Computed values

the study of adsorption in HSE06 (starting from r2SCAN's structures) predicts that ilmenite-type TiZnO3 (0001) has a HSE06 adsorption energy of OH of 2.38 eV.
the study of adsorption in HSE06 (starting from r2SCAN's structures) predicts that the (100) surface of Pr2VO4(AsO4) in I-4m2 has a HSE06 adsorption energy of OH of 2.27 eV.